PBE0-D3(BJ) on r2SCAN+rVV10 geometries gives the reaction P-O + HBr → P-Br + H-O of one molecule with one P-O bond in BPSG (Si$_{28}$B$_{6}$P$_{4}$O$_{75}$ model, Si:B:P = 14:3:2) (single site chosen for low TS energy, bond length: 1.56 Å, attacked P coordination: 4 O, leaving O coordination: 1 B + 1 P, bond angle at that O: 110°) (remark: the glass is a bond-switching model; the molecule is no longer intact at the start) a calculated gap of the cell at Γ (with the molecule beside it, before it reacts) of 6.24 eV.
r2SCAN on HSE06 geometries gives a F$_{O}$-Ga$_{Mg}$ pair in rock-salt MgO (charge +1, spin 1/2, about C4v symmetry, nucleus: O with 1 Ga at 1.94 Å and 5 Mg at 2.15 Å, 1.94 Å from the atom with the most spin) (remark: this charge is never the stable one) a quadrupole coupling eQVzz/h of ¹⁷O of -2.54 MHz and a net spin on the atom (in its Voronoi cell) of 0.020 electrons.
r2SCAN+rVV10 gives a surface Si atom (bonded to O and 2 C, and to O of the adsorbate; 1.4 Å below the adsorbate-free surface's top heavy atom) beside reacted SOCl2 (turned into CH3Cl2OS (with CH3 from the slab, on Si)) on α-cristobalite SiO2(101) with 2.4 OSiMe3 and 2.4 OH per nm² (coverage 0.61 per nm²) (remark: one of several forms of this termination; other products may be lower) a bond length Si-O of 1.65 Å, a bond length Si-C of 1.85 Å and a bond length Si-O (to the adsorbate) of 1.67 Å.
HSE06 ΔSCF on r2SCAN+rVV10 geometries predicts that a surface O atom (bonded to H and Zn, and to Al of the adsorbate; 0.7 Å above the adsorbate-free surface's top heavy atom) beside reacted AlMe3 (split into C2H6Al (on O) and CH3 (on Zn)) on hydroxylated wurtzite ZnO(0001) surface with 5.6 OH per nm² in bridge sites (adsorption density 0.92 nm⁻²) (remark: its lab check passed, but had no case like this; the slab has an unscreened polarization field; the slab's own field lowers the top's lines by roughly 0.2 eV against the substrate's; other products may be lower) has a core-level O 1s binding energy (from the vacuum level of the adsorbate-free surface, calibrated to one measured line) of 535.13 eV and a core-level O 1s binding-energy shift (relative to the substrate's own line) of 2.02 eV.
HSE06 band edges on the r2SCAN+rVV10 line-up predicts that a shorted capacitor of polar (Pca21) ZrO2 (001) between Mo(110) electrodes (8 cation planes thick, bcc Mo strained to fit the film, abrupt single-domain model, polarization counted from cubic fluorite, with 1/2 O removed and 1/2 N added for each outermost cation at its top interface, polarized toward the top interface) (remark: this method missed its lab check) has an electron barrier (interface that the polarization points away from) of 1.75 eV, an electron barrier (interface that the polarization points toward) of 1.02 eV, a hole barrier (interface that the polarization points away from) of 3.83 eV and a hole barrier (interface that the polarization points toward) of 4.56 eV.
LAK + Landauer transport gives the Σ7(321)[$\bar{1}$11] symmetric tilt GB of CsCl-type RuAl with W replacing Ru (3.0 solutes per nm² of boundary) (remark: the same calculation in r2SCAN missed its lab check on pure metals' clean boundaries; the solute changed the boundary's structure; may not be converged) a specific resistance added to the clean boundary's of 0.49 fΩ m², a specific resistance of 1.67 fΩ m², a mean electron reflection probability of 69.5 % and a Landauer conductance per area of 0.4154 ×10¹⁵ S/m².
r2SCAN ΔSCF on r2SCAN+rVV10 geometries predicts that a C atom (in C2H5Zn; bonded to 2 H, C and Zn) of reacted ZnEt2 (split into C2H5Zn (on Ge) and C2H5 (on Si)) on bare Si0.5Ge0.5(100), with buckled dimers (p(2×2)) (coverage 0.82 per nm²) (remark: not checked against measurements; one random arrangement of the alloy; other products may be lower) has a core-level C 1s binding-energy shift (relative to C bonded to 2 H, C and Zn in gaseous ZnEt2) of -0.67 eV, an initial-state part of the C 1s shift (relative to C bonded to 2 H, C and Zn in gaseous ZnEt2) of 1.02 eV and a final-state (screening) part of the C 1s shift (relative to C bonded to 2 H, C and Zn in gaseous ZnEt2) of -1.69 eV.
HSE06 predicts that a complex of one oxygen vacancy and 2 fluorine atoms near the interface of orthorhombic-phase HfO$_{2}$(100) on amorphous SiO$_{2}$ (orthorhombic HfO$_{2}$ side, distance to interface 1 = 0.3 Å) (remark: one site in one model) has a net spin moment (charge state 0) of 0.00 μB.
r2SCAN gives an interstitial Ir in organosilicate glass (SiCOH), CH3/Si = 1/3 (charge state -1, E$_{F}$ at midgap, averaged over the lowest-energy site of each cell) (remark: not checked against measurements; the glass is a bond-switching model) a solution energy (against bulk Ir) of 4.72 eV and a solution energy (against a free Ir atom) of -2.38 eV.
LDA gives monoclinic (P21/c) ZrO2 with Si on 3.12% of the cation sites and Ti on 3.12% of the cation sites (stress-free, one quasi-random Zr30SiTiO64 cell) a mean static permittivity (at fixed strain) of 19.7, a lowest principal static permittivity (at fixed strain) of 16.2, a middle principal static permittivity (at fixed strain) of 20.3 and a highest principal static permittivity (at fixed strain) of 22.5.
DD-PBE0 on HSE06 geometries gives a Ga$_{In}$-N$_{O}$ pair in bixbyite In$_{2}$O$_{3}$ in Ia$\bar{3}$ (charge +2, spin 1/2, on the In site with 6 O at a mean 2.19 Å, about C1 symmetry, nucleus: In with 5 O at 2.10 to 2.17 Å, 3.04 Å from the atom with the most spin) a quadrupole coupling eQVzz/h of ¹¹⁵In of 327 MHz and a net spin on the atom (in its Voronoi cell) of 0.010 electrons.
r2SCAN+rVV10//rev-vdW-DF2 gives the reaction Ti(CH3NCH2)(N(CH3)2)* → Ti(N(CH3)2)* + CH3NCH2* on Si/Ti-terminated Ti5Si3(0001) (remark: the same calculation in rev-vdW-DF2 missed its lab check; run without spin, with rev-vdW-DF2's change with spin added; the program warned about an electronic state) an activation barrier from the adsorbed reactant of 0.85 eV.
ωB97M-V/SMD//B3LYP-D4 gives silicon nitride Si-N scission by OH⁻ with N(CH$_{3}$)$_{4}$⁺ (aqueous, cluster model Si(OH)$_{2}$F-NHSiH$_{3}$) (3 more waters included explicitly, 1 mol dm⁻³ etchant with its components already associated, proceeds associatively) (remark: this method missed its lab check; ωB97M-V's Si-N barriers are far below those from measured etch rates) a Gibbs energy barrier at 25 °C (largest rise from the reactants or any minimum reached first) of 60.6 kJ/mol and a log10 of the Eyring rate per bond in s⁻¹ (25 °C, 1 mol/L of preassociated etchant) of 2.2.
r2SCAN+rVV10 on rev-vdW-DF2 geometries gives an ordered monolayer of the carboxylic acid C19H38O2 (R-COOH → RCOO* + ½ H2, R = octadecyl) on bare Cu(110) surface (molecular coverage 5.58 nm⁻², 1 per periodic cell) (remark: this kind of calculation missed its lab check; such changes were mostly too negative; a thicker slab binds a little more weakly) a change in work function on coating of -0.07 eV.
LC-ωPBE-D3(BJ)/SMD//B3LYP-D4 gives HF$_{2}$⁻ attack on a Hf(OH)$_{3}$-OHf(OH)$_{3}$ cluster representing HfO$_{2}$ with Hf–O bond rupture in aqueous medium (1 M etchant, no further explicit water, pathway beginning with the metal binding the incoming group) (remark: this method missed its lab check; includes the metal's uptake of water; the metal may hold too few waters; with so few waters the separated reactants lie too high, so the etchant seems too reactive; forms with a further bridge, which can be much lower, were left out) a Gibbs energy of the second transition state relative to the separated reactants (Hf-F forms, 25 °C) of -35.7 kJ/mol, a Gibbs energy of the second intermediate relative to the separated reactants (with the bond whole and a new group other than water on the metal, 25 °C) of -113.3 kJ/mol and a Gibbs energy of the third transition state relative to the separated reactants (H transfer, 25 °C) of -64.0 kJ/mol.
LAK on r2SCAN geometries predicts that a hydroxyl's O at an O vacancy holding two H (charge +2) in indium gallium oxide (amorphous, 3 In per 1 Ga) (remark: such values missed their lab check; a learned potential made the glass; some sites include a lasting rearrangement of the glass) has a size of the quadrupole coupling C_Q of ¹⁷O (mean over 8 sites) of 5.29 MHz, a size of the quadrupole coupling C_Q of ¹⁷O (lowest of 8 sites) of 3.66 MHz, a size of the quadrupole coupling C_Q of ¹⁷O (highest of 8 sites) of 6.61 MHz, a scatter (1σ) of the size of the quadrupole coupling C_Q of ¹⁷O (over 8 sites) of 0.98 MHz, a size of the quadrupole coupling C_Q of ¹⁷O (mean over the 4 sites where it's bonded to 2 In and 1 Ga) of 5.54 MHz and a size of the quadrupole coupling C_Q of ¹⁷O (mean over the 3 sites where it's bonded to 3 In) of 5.01 MHz.
harmonic transition-state theory on RPBE//rev-vdW-DF2 gives the HfSi(210) surface reaction CO$_{2}$* → CO* + O* (Si-terminated slab, cell edges b < c < a) a log10 of the forward rate constant in s⁻¹ (200 °C) of 2.3, a log10 of the forward rate constant in s⁻¹ (300 °C) of 4.3, a log10 of the forward rate constant in s⁻¹ (400 °C) of 5.7, a log10 of the backward rate constant in s⁻¹ (300 °C, per site at unit coverages) of -3.5 and a log10 of the reaction probability per collision from the gas (300 °C) of -7.2.
rev-vdW-DF2 predicts that the reaction CHCCCHCHO* → CHCCCHCO* + H* on Ir(100) (remark: not checked against measurements) has a reaction energy (each species adsorbed separately) of -0.30 eV.
ωB97X-D3(BJ) predicts that gas-phase ligand exchange between InF$_{3}$ and Ga(CH$_{3}$)$_{3}$ to form In(CH$_{3}$)F$_{2}$ and Ga(CH$_{3}$)$_{2}$F has a In-C distance (new bond in the first product) of 2.11 Å, a In-C Mayer bond order (new bond in the first product) of 1.10, a Hirshfeld charge on the In in the first product of 0.81 e, a Ga-F distance (new bond in the second product) of 1.78 Å, a Ga-F Mayer bond order (new bond in the second product) of 0.93 and a Hirshfeld charge on the Ga in the second product of 0.59 e.
LAK on r2SCAN geometries gives a Zn atom (bonded to 4 O; 3.94 Å from the defect) at an O vacancy (charge 0; the missing O was bonded to 2 In and 1 Ga; nearest metals Ga at 1.5 Å, In at 1.7 Å, In at 2.2 Å, Ga at 3.3 Å and Ga at 3.5 Å) in amorphous In-Ga-Zn oxide (In:Ga:Zn = 1:1:2) (remark: such values missed their lab check; a learned potential made the glass) a quadrupole coupling C_Q of ⁶⁷Zn of 19.7 MHz.
B3LYP-D4/C-PCM predicts that the second transition state in the aqueous oxidation of the Si-Si bond of Si(OH)F-Si on an edge of a ten-atom cage cut from silicon and capped with H, as on a (100) face (a cluster model of silicon) by H2O2 with HF (3 further explicit waters, etchant at 1 mol/L, its parts already together, multistep oxidation; at this point: Si-O forms, Si-Si breaks, O-O breaks and H transfer) has a Si-Si distance (bond to the leaving group) of 2.479 Å and a magnitude of the imaginary frequency of 172 cm-1.
RPBE on rescaled rev-vdW-DF2 geometries gives interstitial hydrogen just below the molybdenum (100) surface (1.3 H atoms/nm², lowest-energy site within 2.15 Å below the surface) (remark: the same calculation in rev-vdW-DF2 missed its lab check on pure metals) an absorption energy (H taken from gaseous ½ H2, negative if exothermic) of 0.60 eV and an energy relative to H on the surface of 1.23 eV.
HSE06-D3(BJ)//r2SCAN+rVV10 predicts that the etch step (*Ge)(*GeH)2GeH → the surface without it + GeH2(g) (GeH2 leaving, with its neighbour's H) on Ge(110) with a monolayer of H (one on each outermost Ge atom) (1.36 nm² surface cell) (remark: r2SCAN+rVV10 missed its lab check on barriers; for the first to leave a perfect terrace; the products lie above the transition state; the saddle covers only part of the step) has an activation barrier of 2.66 eV and an overall barrier (largest rise from any state to a later one, desorption included) of 5.03 eV.
HSE06 ΔSCF on r2SCAN+rVV10 geometries gives a Co atom (bonded to 5 C and Co; one of 2 alike) of intact adsorbed dicobalt hexacarbonyl tert-butylacetylene on fluorinated monoclinic HfO$_{2}$($\bar{1}$11) surface (18.3 F/nm²) (adsorption density 0.76 nm⁻²) (remark: its lab check passed, but had no case like this; the surface is metastable, as it has a lower form; its calibration, in a metal, may not carry over; a bond of the surface opens; less sure, as electrons probably drifted into a level that the hole pulls down; less sure for a transition metal in a compound) a core-level Co 2p3/2 binding energy (from the vacuum level of the adsorbate-free surface, calibrated to one measured line) of 786.71 eV.
HSE06 predicts that a Si dangling bond (backed by two N and one O) with added S near the interface of SiO2 on Si3N4 (within non-crystalline Si$_{3}$N$_{4}$, 0.7 Å from interface no. 2) (remark: one site in one model; a lower structure may be missing; this method missed its lab check) has a transition level above valence band of amorphous Si3N4 (0/-1) of 1.81 eV.
ωB97M-V/SMD//B3LYP-D4 with 12 explicit outer waters gives [Ga(C$_{10}$H$_{12}$N$_{2}$O$_{8}$)(OH)]²⁻(aq) (octahedral, singlet, ligand bound by 2 amine N and 3 carboxyl O; ligand, in any protonation state: ethylenediaminetetraacetate) a total intrinsic atomic orbital charge on the outer waters of -0.59 e.
r2SCAN with semicore states predicts that a Zn atom (bonded to 4 O at 1.92 to 2.05 Å) in indium zinc oxide (amorphous, 2 In per 1 Zn) (defect-free quenched configuration #8) (remark: such values missed their lab check; a learned potential made the glass) has a quadrupole coupling C_Q of ⁶⁷Zn of 25.6 MHz.
HISS + transition-state theory with a kT/h prefactor predicts that nitrogen vacancy near the Al$_{2}$O$_{3}$/Al$_{0.25}$Ga$_{0.75}$N(0001) interface (6.1 Å into the Al0.25Ga0.75N from interface 2, the N face, (000-1), of Al0.25Ga0.75N against Al2O3, total charge +1, reaction: the N vacancy + H2 → 2 H on its cations) (remark: one path at one site in one model; the H2 is bound to the site; more than one step, with one saddle converged; not checked against measurements) has a log10 of the zero-point-corrected reverse rate per second (at 125 °C) of -13.9 and a log10 of the zero-point-corrected reverse rate per second (at 400 °C) of -2.7.
optB88-vdW//rev-vdW-DF2 gives the reaction Ru(CO)4* → Ru(CO)3* + CO* on Ru/Si-terminated CsCl-type RuSi(110) precovered with 16.5 Ru per nm² (0.97 nm² cell) (remark: the same calculation in rev-vdW-DF2 missed its lab check on clean surfaces' barriers; the program warned about an electronic state; the clean surface's value is doubtful; the top lies below the separated reactants or products) an energy of the transition state less that on the clean surface, both relative to the gas of -2.16 eV.
LDA predicts that an anatase cell of 12 TiO$_{2}$ units with 4 Mg and 8 Sb occupying Ti positions (minimum-energy arrangement among those tried, cell and ions relaxed to zero stress, Cm, a ≤ b along the undistorted anatase axes, single-domain state, fixed cell, 0 K) (remark: the same calculation in r2SCAN+rVV10 missed its lab check) has a permittivity between fields of ±1 MV/cm (along b) of 9.70, a polarization induced by 1 MV/cm (along b) of 0.77 μC/cm² and an energy density stored at 1 MV/cm (along b) of 0.38 J/cm³.
HSE06 on r2SCAN geometries gives a Zn atom (with a share of the trapped electrons; neighbours O at 1.95, 1.99 and 1.99 Å; nearest metal Zn at 2.38 Å; 2.07 Å from the defect) at an O vacancy (charge 0; the missing O was bonded to 5 Zn; nearest metals Zn at 1.9 Å, Zn at 2.0 Å, Zn at 2.1 Å, Zn at 2.4 Å and Zn at 2.6 Å) in gallium zinc oxide (amorphous, 1 Ga per 5 Zn) (remark: such values missed their lab check; a learned potential made the glass) a quadrupole coupling C_Q of ⁶⁷Zn of -15.4 MHz and a field-gradient asymmetry η of 0.80.
LAK ΔSCF on r2SCAN geometries predicts that an O atom (neighbours Ga at 1.85 Å (which has 4 O), Ga at 1.89 Å (4 O), Ga at 2.07 Å (5 O); 2.68 Å from the defect) at interstitial H (charge -1; as H on metal; nearest metals Ga at 1.6 Å, Ga at 2.3 Å, Ga at 3.0 Å, Ga at 3.1 Å and Ga at 3.2 Å) in amorphous Ga$_{2}$O$_{3}$ (remark: not checked against measurements; a learned potential made the glass; usually not the lowest form at this charge; without the cell's charged background, about 0.2 eV higher per unit of positive charge) has a core-level O 1s binding-energy shift (relative to its element's mean in the defect-free film) of -0.28 eV.